Calculated properties

AgIrS2 in R-3m was studied in PET-OMat-S (machine-learned potential), where its elastic constant C44 equals 6.38 GPa and its Poisson's ratio (Hill average) equals 0.391. Within DFT-HSE06, SnGe2C2 in Imm2 is found to have a formation energy of 1.19 eV/atom.